DFT results

- water-solvated [Al(C₂H₄NO₂)₃] complex, octahedral, singlet, ligand bound by 3 amine N and 3 carboxyl O; ligand, in any protonation state: glycinate: ωB97M-V/SMD//B3LYP-D4 with no outer waters lowest Al–O(carboxyl) Wiberg bond index 0.41, largest aluminum–carboxyl oxygen Wiberg bond order 0.42, minimum Al–N(amine) Wiberg bond order 0.35, max Al–N(amine, ligand) WBI 0.36